| Formula | Space group | System | Functional | Remark | Result | observed |
|---|---|---|---|---|---|---|
| CoNi2Al2 | Imm2 | - | DFT-PBE | - | DOS near EF (about ±0.2 eV) 0.958 states/eV per atom | - |
| BaSrRu2O6 | Imm2 | +1% biaxial strain in the (001) plane, other dimensions held | DFT-PBE | - | DOS near EF (about ±0.2 eV) 0.379 states/eV per atom; spin polarization P close to the Fermi level -46.66 %; maximum local spin moment 1.349 μB; energy relative to the unstrained structure 2.556 meV atom⁻¹; average in-plane stress (σxx + σyy)/2 (tensile > 0) 3.510 GPa | - |
| CoAg2Cu | Pmm2 | at 6 GPa | DFT-PBEsol | - | magnetization M 0.39 μB per atom | - |
| lithium iron dioxide | Fd-3m | - | PBE+U | - | volume per atom 9.4 A^3/atom | - |
| RbAs | P212121 | at 3 GPa | RPBE | - | calculated lowest direct band-gap energy E_dir 0.908 eV | - |
| GaAl2N3 | P3m1 | +3% uniaxial strain along [0001] | DFT-PBEsol | doubtful | hole effective mass mh* harmonically averaged over directions 0.553 m0 | - |
| In8TeS3Se4 | P3m1 | - | r2SCAN+D3(BJ) | - | calculated lowest direct band-gap energy E_dir 0.581 eV | - |
| Cs2SnBr3I3 | R3m | - | DFT-PBEsol | - | calculated lowest direct band-gap energy E_dir 0.420 eV | Cs2SnBr3I3 (cubic, Fm-3m): band gap = 1.43 eV |
| In2GaAlO6 | P-6m2 | +2% biaxial strain in the (0001) plane, other dimensions held | DFT-r2SCAN | - | energy relative to the unstrained structure 12.07 meV atom⁻¹; average in-plane stress (σxx + σyy)/2 (tensile > 0) 8.339 GPa | - |
| W2Se3Te | - | 2D form, +3.2% biaxial strain in its plane | DFT (LDA) | - | calculated lowest direct band-gap energy E_dir 1.111 eV | - |
| HfSi5N8 | I-4 | - | PBE+rVV10L | doubtful | hole effective mass mh* harmonically averaged over directions 1.892 m0 | - |
| In3As2Sb | I-4m2 | - | DFT-PBEsol | - | mass density 5.670 g/cm³; average nearest-neighbor distance 2.673 Å; a-axis lattice constant 4.405 Å; c 18.59 Å; average distance from the In site to its 4 nearest neighbors 2.694 Å | - |